Simulation summary

We ran r2SCAN meta-GGA on Sc$_{2}$Ga$_{4}$O$_{9}$ (scandium gallium oxide) (space group P-3c1) and found that its shear modulus G is 89 GPa and its E is 234 GPa.

When InAlO$_{3}$ (indium aluminum oxide) (space group Pnma) is calculated with r2SCAN meta-GGA, the volume per atom is 10 Å^3/atom.

When SrNdGaO$_{4}$ (strontium neodymium gallium oxide) (space group Pna2$_{1}$) (against: CdTe) is calculated with G0W0 from r2SCAN (remark: 4f levels left out), the calculated E$_{g}$ (G0W0) is 6.10 eV.

When C$_{4}$Hf$_{4}$NW (space group I4/m) is calculated with r2SCAN+rVV10, the compression modulus is 281 GPa.

We ran r2SCAN+rVV10 on KSc21Te32 (space group P2/m) and found that its shear modulus G is 28 GPa and its E is 68 GPa.

We ran r2SCAN meta-GGA on ScCuSb (space group F-43m) (elements: metals) and found that its formation energy of the most stable exchange antisite pair is 2.66 eV.

When Zr$_{6}$O (zirconium oxide) (space group P-31m) is calculated with r2SCAN meta-GGA, the volume per atom is 20 Å^3/atom.

We ran r2SCAN+rVV10 on Cs$_{3}$AuI$_{2}$ (cesium gold iodide) (space group P-3m1) and found that its magnetic moment is 0.0 μ_B/atom.

When a lithium-for-magnesium substitution (Li$_{Mg}$) in CsDyMgSe$_{3}$ (cesium dysprosium magnesium selenide) (space group Cmcm) is calculated with r2SCAN, against HSE06's band edges (remark: 4f levels left out), the acceptor level above the VBM is 0.80 eV and the deepest defect energy level (above the VBM or below the CBM, whichever is closer) is 0.80 eV.

We ran r2SCAN0 on Al$_{16}$Hf$_{7}$NO$_{39}$P (space group P1) and found that its volume per atom is 11 Å^3/atom.

We ran HSE06+D3 on Cd$_{10}$Ge$_{4}$S$_{20}$Ti (space group I-4) and found that its magnetic moment is 0.0 μ_B/atom.

When BiClO$_{2}$Sr (space group I4mm) is calculated with the RPA on parting layers (on PBEsol's orbitals, with r2SCAN+rVV10's spacing and relaxation), the RPA interlayer binding energy is 33.4 meV Å⁻².